monoclinic Li8Zr5S14 (C2/m, No. 12) | HSE06 | calculated least direct gap 1.95 eV
orthorhombic BaMgSn2 (Cmcm, No. 63) | r²SCAN | formation energy -0.57 eV per atom
hexagonal sodium azide (NaN3) (P6/mmm, No. 191) | r²SCAN | density 1.45 g/cm³ | energy above competing phases 33 meV/atom | cohesive energy 3.96 eV/atom | states at Fermi level 0.62 per eV per atom [expt.: NaN3 (R-3m): density = 1.8475 g/cm³ (298 K)]
orthorhombic LiTl3F4 (Cmm2, No. 35) | r2SCAN+rVV10 | formation energy -2.13 eV per atom
HfBCl (R3m) | r2SCAN+rVV10 | net magnetic moment 0.00 μB per atom
MgAlSi (Cmcm) | r²SCAN | density 2.45 g/cm³ | energy above competing phases 149 meV/atom | cohesive energy 3.28 eV/atom | states at Fermi level 0.37 per eV per atom
D022 niobium trialuminide | phonons alone in PBEsol, at 300 K | mean free path of electrons at 300 K 42.2 nm
triclinic TiWO2(PO4)2 (P1, No. 1) | DD-r2SCANH with spin-orbit coupling | excess of the least direct gap over the band gap by DD-r2SCANH 0.08 eV
monoclinic PSeBr (P21/c, No. 14) | r2SCAN+D4 | formation energy -0.20 eV per atom
monoclinic ordered BiSbBr1.5Cl0.5 (Pm, No. 6) | r2SCAN+D4 | net magnetic moment 0.00 μB per atom
NaIr2As2 (I4/mmm), element: Na | PET-MAD, harmonic, on a structure that the potential relaxed and DFT didn't | lowest optical phonon at Γ (negative if imaginary) by a learned potential 89 cm⁻¹ | highest phonon at Γ without the LO shift by a learned potential 274 cm⁻¹ | lowest phonon among the waves that double the cell (negative if imaginary) by a learned potential -7 cm⁻¹ | most imaginary phonon (negative, or 0 if there is none) by a learned potential -7 cm⁻¹ | top of the phonon spectrum by a learned potential 274 cm⁻¹
tetragonal CsPd5TlTe2 (P4/mmm, No. 123), pair: Te Tl | PET-MAD scaled to r2SCAN+rVV10, in a cluster expansion on structures that the potential relaxed and DFT didn't | ordering energy by a learned potential's cluster expansion, scaled to DFT 115 meV per atom